Simulation summary

r²SCAN+rVV10 predicts that monoclinic (P21/c) Hf0.5Zr0.5O2 with Dy on 18.8% of the cation sites and compensating vacancies on 4.69% of the O sites (stress-free, one quasi-random Hf13Zr13Dy6O61 cell) (remark: not checked against measurements) has a tr(ε∞)/3 of 4.53.
DFT-HSE06 predicts that H interstitial near the amorphous HfO2/amorphous In3GaZn2O8 interface (3.0 Å into the amorphous In3GaZn2O8 from interface 1, bonded to 1 O at charge +1, bonded to 1 Ga + 1 In at charge -1) (remark: one site in one model; a metastable level; the glass itself may hold the carrier; this method missed its lab check; includes rebonding) has a mass-weighted displacement ΔQ between charge states 0 and -1 of 12.4 amu^½ Å.
r²SCAN+rVV10 gives the etch step (*Si)GeH3 → *SiH + GeH2(g) (GeH2 leaving) on Si(111) with one H on each top Si atom (1.15 nm² cell) (remark: the saddle covers only part of the step) a ZPE correction to the activation energy of -0.08 eV.
r²SCAN+rVV10 predicts that a single Cu adatom on uncoated AlN(10-10) has a shortest interatomic distance to N at the top of the lowest hopping barrier of 2.27 Å, a saddle-point height over the outermost atom of the clean surface, lowest-energy hopping path of 1.30 Å, a Bader charge at the saddle point for the most favorable hop of 0.01 e and an abs(μ_spin) on the adatom (Hirshfeld, easiest-hop saddle) of 0.37 μB.